Calculated properties

Task: estimate the HSE06 result for Nb₂SnPtS₈ (Pm, No. 6).
Answer: N(E) within ~0.4 eV of EF 0.236 states/eV per atom

Q: What does HSEsol give for a neutral Mo-on-Hf antisite (9-fold site) in Hf2TaMoSi2 (Pmc21) (24-atom cell)?
A: The N(E) within ~0.4 eV of EF is 0.285 states/eV per atom.

Q: What does HSE06 give for Pd₂Pt₃Co₅ (P4/mmm, No. 123)?
A: The N(E) within ~0.4 eV of EF is 0.446 states/eV per atom, the spin polarization around the Fermi energy is -50.69 % and the largest local spin magnetic moment μ_spin is 2.423 μ_B.

Task: estimate the PBEsol result for a neutral P vacancy (site 3 of 4) in CrSi4P4 (P1) (36-atom cell).
Answer: N(E) within ~0.4 eV of EF 0.248 states/eV per atom, spin polarization around the Fermi energy -66.38 %, total magnetization of the cell 9 μ_B and largest local spin magnetic moment μ_spin 2.315 μ_B

Q: What does r2SCAN+SOC give for neutral Cu on the Pd site (site 3 of 3) in Cu₆Pd₆Ca (C2/m, No. 12) (periodic cell with 26 atoms)?
A: The N(E) within ~0.4 eV of EF is 0.329 states/eV per atom.

Task: estimate the r2SCAN result for a neutral Hf monovacancy in V₄ZrHf (F-43m, No. 216) (periodic cell with 24 atoms).
Answer: N(E) within ~0.4 eV of EF 1.362 states/eV per atom

Q: What does HSE06 give for AlY₂CaO (P4/mmm, No. 123)?
A: The N(E) within ~0.4 eV of EF is 0.362 states/eV per atom.

Q: What does HSE06 give for NaSi6 (Cmcm)?
A: The N(E) within ~0.4 eV of EF is 0.204 states/eV per atom.